compound & symmetry & functional & average Tl Bader charge [e] & average Sc Bader charge [e] & average In Bader charge [e] & average Br Bader charge [e] \\
\hline
rhombohedral Tl$_{2}$ScInBr$_{6}$ & #148 & r²SCAN+rVV10 & 0.72 & 1.91 & 0.76 & -0.69 \\